With r2SCAN+D3(BJ), we obtain for triclinic Cl10H6Pb4Si4 (space group P-1, no. 2) (at 3 GPa) (remark: doubtful) a hole eff. mass (directional harmonic avg.) of 0.610 m₀.

Calculations on orthorhombic Ni5Pt7 (space group Pmm2, no. 25) ((010) in-plane biaxial strain of +1%) with HSE12 yield a N(E) within ~0.4 eV of E_F of 0.306 states/eV per atom, a spin polarization near E_F of -8.72 % and a largest local spin magnetic moment μ_spin of 1.439 μB.

Calculations on hexagonal PRbZn (space group P-6m2, no. 187) with optB88-vdW yield a bulk modulus K of 48 GPa.

With TPSSh, we obtain for Ba5Sb2OSe (space group P4/mmm) a calculated min. direct gap of 1.098 eV and a median photon energy of the optical transitions of 4.143 eV.

Calculations on trigonal S7SeSnZn7 (space group P3m1, no. 156) with r2SCAN meta-GGA yield a density ρ of 4.331 g/cc, a mean distance to the closest neighbouring atom of 2.368 Å, a lattice parameter along the a axis of 3.831 Å, a unit-cell parameter c of 26.53 Å and an average of the 4 shortest interatomic distances from the Sn site of 2.842 Å.

With DFT (PBEsol), we obtain for Zr3MoRu2Si3 (space group Amm2) (-1% uniaxial strain along [001]) a strain energy of 1.483 meV/atom and a uniaxial stress (tension positive) of -2.779 GPa.

Calculations on TiMo2SnS8 (space group P2/m) (at 4 GPa) with rev-vdW-DF2 yield a N(E) within ~0.4 eV of E_F of 0.360 states/eV per atom.

Calculations on cubic Ni3Se4 (space group Fd-3m, no. 227) with r2SCAN meta-GGA yield a N(E) within ~0.4 eV of E_F of 0.604 states/eV per atom.